Ge-Ge scission by HF2⁻(aq) (Ge model cluster: Ge(OH)3-GeH3), 3 further explicit waters, etchant at 1 mol/L, associative path
functional: ωB97M-V/C-PCM//B3LYP-D4
remark: this method missed its lab check; ωB97M-V's barriers for Ge and SiGe are far above those from measured etch rates
log10 of the Eyring rate per bond in s⁻¹ (25 °C, 1 mol/L of etchant): -8.7

Sn–O bond cleavage in Sn(OH)3-OSn(OH)2CH3 (tin-oxo photoresist cluster model) by HCl in aqueous solution, 3 further explicit waters, etchant at 1 mol/L, its parts already together, a path on which the metal first binds the new group
functional: r2SCAN-D4/SMD//B3LYP-D4
remark: this method missed its lab check; the change with temperature is unreliable; the metal has fewer neighbors than in many solids, so may react far more easily than its film; the metal may hold too few waters; ωB97M-V's barriers on metals are below measured ones; forms with a further bridge, which can be much lower, were left out
log10 of the Eyring rate per bond in s⁻¹ (80 °C, 1 mol/L of preassociated etchant): 7.7

Hf-O bond breaking in the cluster Hf(OH)3-OY(OH)2(H2O), modelling doped or mixed HfO2, by HF together with H3O⁺ in aqueous solution, 3 further explicit waters, etchant at 1 mol/L, its parts already together, a path on which the metal first binds the new group
functional: ωB97M-V/C-PCM//B3LYP-D4
remark: this method missed its lab check; the change with temperature is unreliable; the metal has fewer neighbors than in many solids, so may react far more easily than its film; the metal may hold too few waters; ωB97M-V's barriers on metals are below measured ones; forms with a further bridge, which can be much lower, were left out
log10 of the Eyring rate per bond in s⁻¹ (80 °C, 1 mol/L of preassociated etchant): 4.6

cleavage of the Si-N bond in Si(OH)F2-NHSiH3 (Si3N4 cluster model) by aqueous HF in the presence of HCl, 3 further explicit waters, etchant at 1 mol/L, its parts already together, associative path
functional: PBE0-D3(BJ)/SMD//B3LYP-D4
remark: this method missed its lab check; the change with temperature is unreliable; ωB97M-V's Si-N barriers are far below those from measured etch rates
log10 of the Eyring rate per bond in s⁻¹ (80 °C, 1 mol/L of preassociated etchant): 4.4

hydrolytic cleavage of the silicon–germanium bond of the SiGe model compound SiH(GeH3)(OH)-GeH3 facilitated by aqueous NH3, 3 further explicit waters, etchant at 1 mol/L, associative path
functional: PBE0-D3(BJ)/SMD//B3LYP-D4
remark: this method missed its lab check; the change with temperature is unreliable; ωB97M-V's barriers for Ge and SiGe are far above those from measured etch rates
log10 of the Eyring rate per bond in s⁻¹ (80 °C, 1 mol/L of etchant): 4.5

aqueous etch step in which H3PO4 plus H3O⁺ breaks the Si-O bond of Si(OH)2F-OH, 3 further explicit waters, etchant at 1 mol/L, its parts already together, associative path
functional: ωB97M-V/C-PCM//B3LYP-D4
remark: this method missed its lab check; the change with temperature is unreliable
log10 of the Eyring rate per bond in s⁻¹ (80 °C, 1 mol/L of preassociated etchant): 2.6
log10 of the Eyring rate per bond in s⁻¹ (160 °C, 1 mol/L of preassociated etchant): 2.5

aqueous-phase reaction of F⁻/NH4⁺ with the low-k OSG model cluster Si(OSiH3)(CH3)2–OSiH3 that breaks the Si–O bond, 3 further explicit waters, etchant at 1 mol/L, its parts already together, associative path
functional: LC-ωPBE-D3(BJ)/SMD//B3LYP-D4
remark: this method missed its lab check; the change with temperature is unreliable
log10 of the Eyring rate per bond in s⁻¹ (80 °C, 1 mol/L of preassociated etchant): -1.3

Si-O bond-breaking step in wet etching of SiO2 (modeled by the Si(OSiH3)2(OH)-OH cluster) by liquid water, 3 further explicit waters, in pure water, associative path
functional: LC-ωPBE-D3(BJ)/SMD//B3LYP-D4
remark: this method missed its lab check; the change with temperature is unreliable
log10 of the Eyring rate per bond in s⁻¹ (80 °C, in pure water): -2.0
log10 of the Eyring rate per bond in s⁻¹ (160 °C, in pure water): -1.2

aqueous-phase oxidation of SiH2(OH)-SiH3 (a model cluster for silicon) by ClO⁻ at the Si-Si bond, 3 further explicit waters, etchant at 1 mol/L, one-step oxidation
functional: r2SCAN-D4/SMD//B3LYP-D4
remark: this method missed its lab check; the change with temperature is unreliable; only the oxidant's O transfer was searched, and its Cl transfer may be much faster
log10 of the Eyring rate per bond in s⁻¹ (80 °C, 1 mol/L of etchant): 6.3

Si-Si scission by HF(aq) (Si model cluster: SiH(SiH3)2-SiH3), 4 further explicit waters, etchant at 1 mol/L, associative path
functional: PBE0-D3(BJ)/SMD//B3LYP-D4
remark: this method missed its lab check; the change with temperature is unreliable
log10 of the Eyring rate per bond in s⁻¹ (80 °C, 1 mol/L of etchant): -7.4

Hf-O bond-breaking step in wet etching of HfO2 (modeled by the Hf(OH)F2-OHf(OH)3 cluster) by liquid water, 3 further explicit waters, in pure water, hydrolysis
functional: LC-ωPBE-D3(BJ)/SMD//B3LYP-D4
remark: this method missed its lab check; the change with temperature is unreliable; the metal has fewer neighbors than in many solids, so may react far more easily than its film; the metal may hold too few waters; ωB97M-V's barriers on metals are below measured ones; forms with a further bridge, which can be much lower, were left out
log10 of the Eyring rate per bond in s⁻¹ (80 °C, in pure water): 3.5
log10 of the Eyring rate per bond in s⁻¹ (160 °C, in pure water): 5.2

the aqueous cleavage of the Si-Si bond of SiF3-SiH(SiH3)2 (a cluster model of silicon) by F⁻, 3 further explicit waters, etchant at 1 mol/L, associative path
functional: PBE0-D3(BJ)/SMD//B3LYP-D4
remark: this method missed its lab check; the change with temperature is unreliable
log10 of the Eyring rate per bond in s⁻¹ (80 °C, 1 mol/L of etchant): 4.0

W–O bond cleavage in WO2(OH)-OWO2OH (a cluster model of WO3) by H3PO4 in aqueous solution, 2 further explicit waters, etchant at 1 mol/L, a path on which the metal first binds the new group
functional: PBE0-D3(BJ)/SMD//B3LYP-D4
remark: this method missed its lab check; the change with temperature is unreliable; the metal has fewer neighbors than in many solids, so may react far more easily than its film; the metal may hold too few waters; ωB97M-V's barriers on metals are below measured ones; forms with a further bridge, which can be much lower, were left out
log10 of the Eyring rate per bond in s⁻¹ (80 °C, 1 mol/L of etchant): 9.1
log10 of the Eyring rate per bond in s⁻¹ (160 °C, 1 mol/L of etchant): 9.7

aqueous cleavage of the Zr-O bond of ZrF3-OSi(OH)3 (a cluster model of a silicate of Zr) by water, 3 further explicit waters, in pure water, hydrolysis
functional: ωB97M-V/C-PCM//B3LYP-D4
remark: this method missed its lab check; the change with temperature is unreliable; the metal has fewer neighbors than in many solids, so may react far more easily than its film; the metal may hold too few waters; ωB97M-V's barriers on metals are below measured ones; forms with a further bridge, which can be much lower, were left out
log10 of the Eyring rate per bond in s⁻¹ (80 °C, in pure water): 3.2
log10 of the Eyring rate per bond in s⁻¹ (160 °C, in pure water): 4.9

the aqueous cleavage of the Si-Si bond of SiH2-Si on an edge of a ten-atom cage cut from silicon and capped with H, as on a (100) face (a cluster model of silicon) by HF with H3O⁺, 3 further explicit waters, etchant at 1 mol/L, its parts already together, direct path with no adduct
functional: PBE0-D3(BJ)/SMD//B3LYP-D4
remark: this method missed its lab check; the change with temperature is unreliable
log10 of the Eyring rate per bond in s⁻¹ (80 °C, 1 mol/L of preassociated etchant): -8.7

the aqueous cleavage of the Mo-O bond of MoO2(OH)-OMoO2OH (a cluster model of MoO3) by water, no further explicit waters, etchant at 1 mol/L, hydrolysis
functional: PBE0-D3(BJ)/SMD//B3LYP-D4
remark: this method missed its lab check; the change with temperature is unreliable; the metal has fewer neighbors than in many solids, so may react far more easily than its film; the metal may hold too few waters; ωB97M-V's barriers on metals are below measured ones; forms with a further bridge, which can be much lower, were left out
log10 of the Eyring rate per bond in s⁻¹ (80 °C, in pure water): 6.9
log10 of the Eyring rate per bond in s⁻¹ (160 °C, in pure water): 7.1

Si–C scission (cluster: Si(OH)3-CH3, model for: low-k OSG, etchant: aq. OH⁻), no further explicit waters, etchant at 1 mol/L, associative path
functional: ωB97M-V/C-PCM//B3LYP-D4
remark: this method missed its lab check; the change with temperature is unreliable; B3LYP-D4 and ωB97M-V disagree, so the saddle may be misplaced; with so few waters the barrier may be far off
log10 of the Eyring rate per bond in s⁻¹ (80 °C, 1 mol/L of etchant): -2.0

aqueous-phase acidic Si–Br hydrolysis with H3O⁺ in a Si(SiH3)3–Br cluster representing silicon after halogen etching, 1 further explicit water, etchant at 1 mol/L, associative path
functional: r2SCAN-D4/SMD//B3LYP-D4
remark: this method missed its lab check; the change with temperature is unreliable; rough, as its top isn't a saddle; with so few waters the barrier may be far off
log10 of the Eyring rate per bond in s⁻¹ (80 °C, 1 mol/L of etchant): -6.7
log10 of the Eyring rate per bond in s⁻¹ (160 °C, 1 mol/L of etchant): -4.5

the aqueous cleavage of the Si-O bond of Si(OH)3-OAs(OH)2 (a cluster model of arsenic-doped oxide) by OH⁻ with N(CH3)4⁺, 3 further explicit waters, etchant at 1 mol/L, its parts already together, associative path
functional: PBE0-D3(BJ)/SMD//B3LYP-D4
remark: this method missed its lab check; the change with temperature is unreliable
log10 of the Eyring rate per bond in s⁻¹ (80 °C, 1 mol/L of preassociated etchant): 5.6

In–P bond cleavage in In(OH)2(H2O)-PH2 (a cluster model of InP) by HF in aqueous solution, no further explicit waters, etchant at 1 mol/L, a path on which the metal first binds the new group
functional: r2SCAN-D4/SMD//B3LYP-D4
remark: this method missed its lab check; the change with temperature is unreliable; the metal has fewer neighbors than in many solids, so may react far more easily than its film; the metal may hold too few waters; ωB97M-V's barriers on metals are below measured ones
log10 of the Eyring rate per bond in s⁻¹ (80 °C, 1 mol/L of etchant): -1.5

aqueous oxidation of the Si-C bond of Si(OH)F2-CH3 (a cluster model of a low-k organosilicate) by peracetic acid, 3 further explicit waters, etchant at 1 mol/L, multistep oxidation
functional: ωB97M-V/C-PCM//B3LYP-D4
remark: this method missed its lab check; the change with temperature is unreliable; probably too high, as this functional overestimates saddles with a long O-O bond
log10 of the Eyring rate per bond in s⁻¹ (80 °C, 1 mol/L of etchant): -8.8

Si-Ge bond-breaking step in wet etching of SiGe (modeled by the Si(GeH3)(OH)2-GeH3 cluster) by liquid water, 3 further explicit waters, in pure water, associative path
functional: DLPNO-CCSD(T)/CBS//B3LYP-D4 plus ωB97M-V/SMD solvation
remark: this method missed its lab check; ωB97M-V's barriers for Ge and SiGe are far above those from measured etch rates
log10 of the Eyring rate per bond in s⁻¹ (25 °C, in pure water): -1.8

aqueous cleavage of the Si-O bond of SiH(SiH3)2-OH (a cluster model of silicon) by F⁻, 3 further explicit waters, etchant at 1 mol/L, associative path
functional: ωB97M-V/C-PCM//B3LYP-D4
remark: this method missed its lab check; rough, as its top isn't a saddle
log10 of the Eyring rate per bond in s⁻¹ (25 °C, 1 mol/L of etchant): -2.5

Si–N bond cleavage in SiF3-N(CH3)2 (a cluster model of SiCN) by HF in aqueous solution, 3 further explicit waters, etchant at 1 mol/L, associative path
functional: ωB97M-V/C-PCM//B3LYP-D4
remark: this method missed its lab check; the change with temperature is unreliable; rough, as its top isn't a saddle; ωB97M-V's Si-N barriers are far below those from measured etch rates
log10 of the Eyring rate per bond in s⁻¹ (80 °C, 1 mol/L of etchant): 3.6